{"compound": "Ta2VW6As", "space_group": "P4/nmm, No. 129", "system": "spin polarisation off", "method": "r2SCAN", "volumetric mass density [g cm⁻³]": 16.30, "E_coh [eV per atom]": 7.28, "total density of states (TDOS) at E_F [per eV per atom]": 0.394}
{"compound": "NaMgF3", "space_group": "Pnma", "method": "r2SCAN", "volumetric mass density [g cm⁻³]": 3.12, "signed distance to the hull of all other phases (positive above) [meV/atom]": -31, "E_coh [eV per atom]": 4.60, "measured": "density = 3.06 g/cm³ (neighborite, calculated from lattice constants, X-ray cell)"}
{"compound": "NaLaVO4", "space_group": "P4/nmm, No. 129", "method": "r2SCAN+rVV10", "volumetric mass density [g cm⁻³]": 5.19, "signed distance to the hull of all other phases (positive above) [meV/atom]": 28, "E_coh [eV per atom]": 6.10}
{"compound": "Nb2Ni3CdSn3", "space_group": "Imm2", "method": "r2SCAN", "volumetric mass density [g cm⁻³]": 8.42, "signed distance to the hull of all other phases (positive above) [meV/atom]": 0, "E_coh [eV per atom]": 4.44}
{"compound": "ScV2Os", "space_group": "Fm-3m, No. 225", "method": "r2SCAN", "volumetric mass density [g cm⁻³]": 9.14, "signed distance to the hull of all other phases (positive above) [meV/atom]": 260, "E_coh [eV per atom]": 5.51, "total density of states (TDOS) at E_F [per eV per atom]": 0.55}
{"compound": "diiron arsenide", "space_group": "Amm2, No. 38", "method": "r2SCAN", "volumetric mass density [g cm⁻³]": 7.68, "E_coh [eV per atom]": 4.02, "total density of states (TDOS) at E_F [per eV per atom]": 0.476}
{"compound": "NiAs-type magnesium polonide", "method": "r2SCAN", "volumetric mass density [g cm⁻³]": 6.71, "E_coh [eV per atom]": 2.66, "measured": "density = 6.7 g/cm³ (NiAs type, calculated from lattice parameters)"}
{"compound": "CoCrI4", "space_group": "P21212", "method": "r2SCAN+U+rVV10", "volumetric mass density [g cm⁻³]": 5.31, "signed distance to the hull of all other phases (positive above) [meV/atom]": 76}
{"compound": "NaUOsO6", "space_group": "P-31c, No. 163", "method": "r2SCAN", "volumetric mass density [g cm⁻³]": 8.14, "E_coh [eV per atom]": 5.72}
{"compound": "TlFeSe2", "space_group": "F222, No. 22", "method": "r2SCAN", "volumetric mass density [g cm⁻³]": 6.52, "signed distance to the hull of all other phases (positive above) [meV/atom]": 28, "E_coh [eV per atom]": 3.41}
{"compound": "Rb2CuAuCl6", "space_group": "I4/mmm, No. 139", "method": "r2SCAN+D3", "volumetric mass density [g cm⁻³]": 4.15, "signed distance to the hull of all other phases (positive above) [meV/atom]": -3}
{"compound": "Ho3ScS6", "space_group": "R-3, No. 148", "method": "r2SCAN+rVV10", "volumetric mass density [g cm⁻³]": 4.98}
{"compound": "VCrP", "space_group": "P4/nmm, No. 129", "system": "spin polarisation off", "method": "PBE", "volumetric mass density [g cm⁻³]": 6.07, "E_coh [eV per atom]": 4.95, "total density of states (TDOS) at E_F [per eV per atom]": 1.04}
{"compound": "Ba2PtSi3", "space_group": "P6/mmm, No. 191", "method": "PBE", "volumetric mass density [g cm⁻³]": 5.97, "E_coh [eV per atom]": 4.51, "total density of states (TDOS) at E_F [per eV per atom]": 0.45}
{"compound": "KCuSe", "space_group": "P63/mmc", "method": "vdW-DF3-opt2", "volumetric mass density [g cm⁻³]": 4.21, "signed distance to the hull of all other phases (positive above) [meV/atom]": -3}
{"compound": "La2WO6", "space_group": "C2/c, No. 15", "method": "PBE", "volumetric mass density [g cm⁻³]": 6.72, "signed distance to the hull of all other phases (positive above) [meV/atom]": 75, "E_coh [eV per atom]": 6.91}
{"compound": "BaTiGe3O9", "space_group": "P-6c2, No. 188", "method": "r2SCAN+rVV10", "volumetric mass density [g cm⁻³]": 4.46, "signed distance to the hull of all other phases (positive above) [meV/atom]": 33, "E_coh [eV per atom]": 5.65}
{"compound": "Bi2ScS4Br", "space_group": "C2/m, No. 12", "method": "vdW-DF-cx", "volumetric mass density [g cm⁻³]": 6.01, "signed distance to the hull of all other phases (positive above) [meV/atom]": 0}
{"compound": "ZrBe2", "space_group": "Fd-3m, No. 227", "method": "PBE", "volumetric mass density [g cm⁻³]": 4.64, "E_coh [eV per atom]": 4.64, "total density of states (TDOS) at E_F [per eV per atom]": 0.80, "measured": "ZrBe2 (P6/mmm): density = 4.429 g/cm³ (X-ray density)"}
{"compound": "KVCl3", "space_group": "P63/mmc, No. 194", "method": "PBE+U", "volumetric mass density [g cm⁻³]": 2.45}
{"compound": "tsumoite (bismuth monotelluride)", "method": "PBE", "volumetric mass density [g cm⁻³]": 7.70, "signed distance to the hull of all other phases (positive above) [meV/atom]": 4, "E_coh [eV per atom]": 2.67, "total density of states (TDOS) at E_F [per eV per atom]": 0.04, "measured": "density = 8.16 g/cm³ (tsumoite, measured specific gravity)"}
{"compound": "Fe4Rh5", "space_group": "P4/mmm", "method": "r2SCAN", "volumetric mass density [g cm⁻³]": 10.06, "signed distance to the hull of all other phases (positive above) [meV/atom]": 22, "E_coh [eV per atom]": 5.28, "total density of states (TDOS) at E_F [per eV per atom]": 0.47}
{"compound": "Nb3N5", "space_group": "Cmcm", "method": "r2SCAN", "volumetric mass density [g cm⁻³]": 5.64, "signed distance to the hull of all other phases (positive above) [meV/atom]": -12, "E_coh [eV per atom]": 6.48}
{"compound": "Cs2YbCl4", "space_group": "I4/mmm, No. 139", "method": "r2SCAN+rVV10", "volumetric mass density [g cm⁻³]": 3.97, "signed distance to the hull of all other phases (positive above) [meV/atom]": 6, "E_coh [eV per atom]": 3.82}
{"compound": "CsGdHgS3", "space_group": "Cmcm, No. 63", "method": "r2SCAN+rVV10", "volumetric mass density [g cm⁻³]": 5.72, "signed distance to the hull of all other phases (positive above) [meV/atom]": 0, "E_coh [eV per atom]": 4.02}
{"compound": "ordered Ba0.5Sr0.5ZnSn", "space_group": "P-6m2, No. 187", "method": "r2SCAN", "volumetric mass density [g cm⁻³]": 5.46, "signed distance to the hull of all other phases (positive above) [meV/atom]": 24, "E_coh [eV per atom]": 2.82, "total density of states (TDOS) at E_F [per eV per atom]": 0.32}
{"compound": "Hf4B2O11", "space_group": "C2, No. 5", "method": "PBE", "volumetric mass density [g cm⁻³]": 6.92, "signed distance to the hull of all other phases (positive above) [meV/atom]": 33, "E_coh [eV per atom]": 7.37}
{"compound": "Sc2VMo2C5", "space_group": "P63/mmc", "method": "r2SCAN", "volumetric mass density [g cm⁻³]": 6.09, "E_coh [eV per atom]": 6.64, "total density of states (TDOS) at E_F [per eV per atom]": 0.33}
{"compound": "CaCu2O2", "space_group": "I-42d, No. 122", "method": "r2SCAN", "volumetric mass density [g cm⁻³]": 4.34, "signed distance to the hull of all other phases (positive above) [meV/atom]": 105, "E_coh [eV per atom]": 4.61}
{"compound": "Cr3SCl7", "space_group": "P3m1, No. 156", "method": "r2SCAN+rVV10", "volumetric mass density [g cm⁻³]": 3.09, "signed distance to the hull of all other phases (positive above) [meV/atom]": 15, "E_coh [eV per atom]": 3.63}
{"compound": "nickel orthotellurate", "space_group": "Cc, No. 9", "method": "r2SCAN+U", "volumetric mass density [g cm⁻³]": 6.01}
{"compound": "Ag2BaGeTe4", "space_group": "I222", "method": "r2SCAN", "volumetric mass density [g cm⁻³]": 5.86, "E_coh [eV per atom]": 3.21, "total density of states (TDOS) at E_F [per eV per atom]": 0.04}